Calculations on a free-standing 2D crystal of MnFePBr in No. 25 (3L) with rVV10 (remark: doubtful) yield a work function of 5.30 eV.
With GGA-PBE, we obtain for the face-centered cubic Ru(111) surface (17.6 Å thick layer) a density of states within about 0.2 eV of the Fermi level of 1.241 states/eV per atom.
With GGA-PBEsol, we obtain for a (110)-oriented film of Ta (approximately 14 Å thick, with Au on the outermost Ta sites) a mean distance to the nearest neighbour of 2.782 Å, a height between the outermost atoms of 11.33 Å and a distance from a replaced site to the nearest atom of the rest of the film of 2.769 Å.
Calculations on CdHgTeSe in R3m with r²SCAN yield a theoretical band gap of 0.00 eV.
Calculations on the antifluorite Li₂Te(311) surface in No. 225 (11.8 Å thick layer) with SevenNet-0 (machine-learned potential) yield a surface energy of 0.53 J/m2.
Calculations on a (100)-oriented film of SnP (tin phosphide) (approximately 12 Å thick) with rev-vdW-DF2 yield a density of states within about 0.2 eV of the Fermi level of 0.309 states/eV per atom.
Calculations on a free-standing 2D crystal of HfZr₂TiSe₈ (hafnium zirconium titanium selenide) in No. 10 (1L) with rev-vdW-DF2 yield an electron affinity of 5.48 eV.
With PET-OMat-S (machine-learned potential), we obtain for a Pb dopant on a Ga site in ordered Nb₃Al₀.₅Ga₀.₅ in No. 200 (on 1 of 4 sublattice sites) a substitution energy of 1.08 eV.
With r²SCAN, we obtain for the (11-20) surface of WMoN in R3m (4.3 Å film) a theoretical band gap of 0.00 eV.
Calculations on the (001) surface of TaNb2C3 in I4/mmm (20.0 Å film) with GGA-PBEsol yield a density of states within about 0.2 eV of the Fermi level of 0.316 states/eV per atom.
Calculations on CsRbK2Se6 in Cm with PBE+D3(BJ) (remark: doubtful: it includes the strain energy of another functional's geometry) yield an energy of mixing from RbKSe3 and CsKSe3 in the P1 structure of -4.756 meV/atom.
With GGA-PBEsol, we obtain for the neutral N self-interstitial in Ti₃CN₂ in No. 164 (24-atom supercell, referenced to the pure elements) (remark: doubtful: it includes the strain energy of another functional's geometry) a defect formation energy of 3.16 eV.
With GGA-PBE, we obtain for the (11-20) surface of NiPd in R-3m (7.9 Å film) a work function of 4.67 eV.
With GGA-PBEsol, we obtain for a Mn dopant on a Ti site in Ti-Pd-Zn compound TiPd₂Zn in No. 123 (dopant: Mn, 12.5%) a lattice constant a of 3.203 Å, a lattice constant c of 5.644 Å, a mean distance from the doped site to its 10 nearest neighbours of 2.725 Å and a change in volume per atom of -0.461 %.
Calculations on the (100) surface of GaAlAs2 in Pmn21 (6.1 Å film) with GGA-PBE yield an ionization energy of 5.21 eV.
Calculations on a neutral Co vacancy in C15 TiCo₂ (supercell of 24 atoms, under titanium-rich conditions) with GGA-PBEsol (remark: doubtful: the cells may be in different spin or electronic states, so their differences needn't come from the stated change) yield a defect formation energy of 1.69 eV.